A Mn substitutional on Zr in baddeleyite (ZrO₂) (charge +2, spin 1/2, about C1 symmetry) was studied in PBEsol on HSE06 geometries (remark: the ground state is unsure; may be spin-contaminated), where its net spin on all the Mn atoms equals 2.55 electrons, its net spin on all the O atoms equals -1.64 electrons and its net spin on all the Zr atoms equals 0.09 electrons.

Within DD-PBE0 on HSE06 geometries, a Mn substitutional on Ti in rutile TiO₂ (charge +1, spin 2, about C1 symmetry) (remark: a lower, rearranged state exists) is found to have a net spin on all the Mn atoms of 2.76 electrons, a net spin on all the O atoms of 1.25 electrons and a net spin on all the Ti atoms of -0.01 electrons.